First-principles data

Calculations on antipolar orthorhombic (Pbca) ZrO2 with Y on 12.5% of the cation sites and compensating vacancies on 3.12% of the O sites (stress-free, one quasi-random Zr28Y4O62 cell) with r2SCAN (remark: not checked against measurements; a more distorted form of the stress-free polar phase is lower) yield an energy relative to the polar Pca21 phase of -15.1 meV per formula unit.
Calculations on O-deficient, Al-doped monoclinic ZrO2 (P21/c), 6.25% of cation sites holding Al and 1.56% of O sites empty for charge neutrality (σ = 0, single SQS configuration, Zr30Al2O63) with r2SCAN+rVV10 (remark: not checked against measurements) yield an energy relative to the polar Pca21 phase of -27.0 meV per formula unit.
Calculations on Lu,Nb co-doped antipolar orthorhombic Pbca HfO2 with 12.5% Lu and 12.5% Nb on the cation sites (σ = 0, single SQS configuration, Hf24Lu4Nb4O64) with HSE06 on r2SCAN+rVV10 geometries (remark: not checked against measurements) yield an energy relative to the polar Pca21 phase of -9.6 meV per formula unit.
With r2SCAN, we obtain for Bi-doped antipolar orthorhombic Pbca HfO2 with 12.5% Bi on the cation sites and 3.12% charge-compensating O vacancies on the O sites (σ = 0, single SQS configuration, Hf28Bi4O62) (remark: not checked against measurements) an energy relative to the polar Pca21 phase of 4.6 meV per formula unit.
With r2SCAN+rVV10, we obtain for antipolar orthorhombic Hf0.5Zr0.5O2 (Pbca) with 6.25 cat.% La, 6.25 cat.% Sc and charge-compensating oxygen vacancies (3.12% of O sites) (σ = 0, single SQS configuration, Hf14Zr14La2Sc2O62) (remark: not checked against measurements; the polar phase is strongly distorted) an energy relative to the polar Pca21 phase of -7.8 meV per formula unit.
Calculations on zirconium-alloyed HfO2 in the tetragonal P42/nmc structure with the solute occupying 25% of cation positions and filling one by one the adjacent cation layers stacked along the a axis of the polar cell (Hf24Zr8O64 supercell, zero stress) with LDA (remark: the same calculation in r2SCAN+rVV10 missed its lab check) yield an energy relative to the polar Pca21 phase of 54.1 meV per formula unit.
With r2SCAN+rVV10, we obtain for antipolar orthorhombic (Pbca) HfO2 with Be on 9.38% of the cation sites and compensating vacancies on 4.69% of the O sites (stress-free, one quasi-random Hf29Be3O61 cell) (remark: not checked against measurements; the polar phase is strongly distorted; a more distorted form of the stress-free polar phase is lower) an energy relative to the polar Pca21 phase of -11.8 meV per formula unit.
Calculations on O-deficient, Al-doped monoclinic HfO2 (P21/c), 6.25% of cation sites holding Al and 1.56% of O sites empty for charge neutrality (σ = 0, single SQS configuration, Hf30Al2O63) with PBEsol (remark: not checked against measurements) yield an energy relative to the polar Pca21 phase of -57.5 meV per formula unit.
With LDA, we obtain for ZrO2 in the antipolar Pbca phase with Al substituting on 6.25% of cation sites and O-site vacancies on 1.56% (compensating) plus 3.12% (uncompensated) of O sites (σ = 0, single SQS configuration, Zr30Al2O61) (remark: not checked against measurements) an energy relative to the polar Pca21 phase of 17.4 meV per formula unit.
Calculations on tetragonal (P42/nmc) ZrO2 with Ge on 6.25% of the cation sites (stress-free, one quasi-random Zr30Ge2O64 cell) with HSE06 on r2SCAN+rVV10 geometries (remark: the same calculation in r2SCAN+rVV10 missed its lab check) yield an energy relative to the polar Pca21 phase of -13.5 meV per formula unit.
Calculations on P42/nmc tetragonal Hf0.5Zr0.5O2, Ga on 12.5% of cation sites, compensating O vacancies on 3.12% of O sites (σ = 0, single SQS configuration, Hf14Zr14Ga4O62) with r2SCAN (remark: the same calculation in r2SCAN+rVV10 missed its lab check; the tetragonal cell is distorted, and is tetragonal only on average) yield an energy relative to the polar Pca21 phase of -28.5 meV per formula unit.
Calculations on ZrO2 with the monoclinic P21/c structure, N incorporated on 6.25% of anion sites, O-site vacancies (3.12%) providing charge compensation (Zr32O58N4 supercell, zero stress) with r2SCAN+rVV10 (remark: not checked against measurements; the polar phase is strongly distorted; a more distorted form of the stress-free polar phase is lower) yield an energy relative to the polar Pca21 phase of -52.5 meV per formula unit.
With PBEsol, we obtain for antipolar orthorhombic (Pbca) Hf0.5Zr0.5O2 with S on 3.12% of the anion sites (σ = 0, single SQS configuration, Hf16Zr16O62S2) (remark: not checked against measurements) an energy relative to the polar Pca21 phase of -20.5 meV per formula unit.
With r2SCAN+rVV10, we obtain for monoclinic Hf0.5Zr0.5O2 of space group P21/c doped with Al (3.12% of cation sites) and Y (3.12% of cation sites), compensated by vacancies on 1.56% of O sites (σ = 0, single SQS configuration, Hf15Zr15AlYO63) (remark: not checked against measurements) an energy relative to the polar Pca21 phase of -36.2 meV per formula unit.
With LDA, we obtain for monoclinic (P21/c) HfO2 with In on 18.8% of the cation sites and compensating vacancies on 4.69% of the O sites (stress-free, one quasi-random Hf26In6O61 cell) (remark: not checked against measurements) an energy relative to the polar Pca21 phase of -37.2 meV per formula unit.
With PBEsol, we obtain for Fe-doped antipolar orthorhombic Pbca ZrO2 with 18.8% Fe on the cation sites and 4.69% charge-compensating O vacancies on the O sites (σ = 0, single SQS configuration, Zr26Fe6O61) (remark: not checked against measurements) an energy relative to the polar Pca21 phase of -9.9 meV per formula unit.